{"formula": "ZB gallium(III) arsenide", "case": "substitutional O on the As site, 1×10²⁰ cm⁻³ defects in the -1 charge state, O displaced from the lattice site on relaxation, without phonon–carrier scattering", "xc": "HSE06 (partly with r²SCAN force constants) + T-matrix and Boltzmann transport", "remark": "the same calculation in r2SCAN missed its lab check on dopants that give free carriers; from a small supercell, whose images affect the defect strongly", "mean phonon-defect scattering rate from the mass change alone (0.5 THz) [ns⁻¹]": 0.0072, "mean phonon-defect scattering rate from the mass change alone (1 THz) [ns⁻¹]": 0.12, "mean phonon-defect scattering rate from the mass change alone (1.5 THz) [ns⁻¹]": 0.70, "mean phonon-defect scattering rate from the mass change alone (2 THz) [ns⁻¹]": 3.6, "mean phonon-defect scattering rate from the mass change alone (3 THz) [ns⁻¹]": 20, "mean phonon-defect scattering rate from the mass change alone (4 THz) [ns⁻¹]": 6.6}